DFT results

When Lu3Gd5O12 (#24) (at T = 600 K) is calculated with DFT (r2SCAN), the lattice thermal conductivity is 5.0 W/(m K), the isotopically pure lattice thermal conductivity is 5.0 W/(m K), the lattice thermal conductivity in 100 nm grains is 3.3 W/(m K), the lattice thermal diffusivity is 1.9 mm²/s, the isochoric heat capacity is 2.61 MJ/(m³ K) and the heat capacity weighted anharmonic linewidth percent of frequency is 3.4. When MgSb2F12 (#5) (at T = 300 K) is calculated with r2SCAN+rVV10, the lattice thermal conductivity is 1.8 W/(m K), the isotopically pure lattice thermal conductivity is 1.8 W/(m K), the lattice thermal conductivity in 100 nm grains is 1.5 W/(m K), the lattice thermal diffusivity is 0.67 mm²/s, the isochoric heat capacity is 2.63 MJ/(m³ K) and the heat capacity weighted anharmonic linewidth percent of frequency is 2.8. When holes in BaB2F8 (#12) is calculated with HSE06 + SOC (remark: The holes are so heavy that they may hop rather than move in bands, which the calculation assumes), the Seebeck coefficient at 600 K (doping 1e+18 per cm³) is 880 μV/K, the Seebeck coefficient at 600 K (doping 1e+19 per cm³) is 682 μV/K, the Seebeck coefficient at 600 K (doping 1e+20 per cm³) is 483 μV/K and the Seebeck coefficient at 600 K (doping 1e+21 per cm³) is 287 μV/K. When holes in Sn2HfF8 (#12) is calculated with HSE06 + SOC, the Seebeck coefficient at 600 K (doping 1e+18 per cm³) is 690 μV/K, the Seebeck coefficient at 600 K (doping 1e+19 per cm³) is 492 μV/K, the Seebeck coefficient at 600 K (doping 1e+20 per cm³) is 299 μV/K and the Seebeck coefficient at 600 K (doping 1e+21 per cm³) is 137 μV/K. When MgAg2GeS4 (#31) is calculated with DFT (r2SCAN), the strongest Raman line is 360 cm-1, the strongest Raman line percent of area is 31, the strongest Raman line efficiency is 1600 ×10⁻⁹ per cm per sr, the total Raman efficiency is 5000 ×10⁻⁹ per cm per sr and the mean electronic permittivity is 5.60. We ran DFT (r2SCAN) on ZnCdTeSe (#24) and found that its refractive indices for light polarised (along a) is 2.685, its refractive indices for light polarised (along b) is 2.694 and its refractive indices for light polarised (along c) is 2.665. When AlGaAg2Te4 (#82) is calculated with r2SCAN+rVV10 and r2SCAN, the largest longitudinal e is 0.07 C/m², the largest longitudinal d is 1.6 pC/N, the largest shear d is 4.6 pC/N, the size of hydrostatic d is 0.0 pC/N, the largest longitudinal g is 17.2 mV m/N and the largest thickness coupling k2 is 0.1 %. We ran r2SCAN+rVV10 on ZrSiTe4 (#36) (at T = 600 K) and found that its median speed (heat carriers along the worst direction) is 1.2 km/s and its median lifetime (heat carriers along the worst direction) is 41 ps. When conduction electrons in Mo2ZrO8 (#164) is calculated with r2SCAN + SOC, the Seebeck coefficient at 300 K (doping 1e+18 per cm³) is -568 μV/K, the Seebeck coefficient at 300 K (doping 1e+19 per cm³) is -372 μV/K, the Seebeck coefficient at 300 K (doping 1e+20 per cm³) is -197 μV/K and the Seebeck coefficient at 300 K (doping 1e+21 per cm³) is -71 μV/K. When BeCdS2 (#122) is calculated with DFT (r2SCAN), the highest polar longitudinal frequency is 575 cm-1. We ran DFT (r2SCAN) on BiTaO4 (I41/a) and found that its energy of formation is -2.36 eV per atom. We ran DFT (r2SCAN) on ZrSi2 (#62) and found that its plasma energy (a) is 2.6 eV, its plasma energy (b) is 2.5 eV and its plasma energy (c) is 2.1 eV.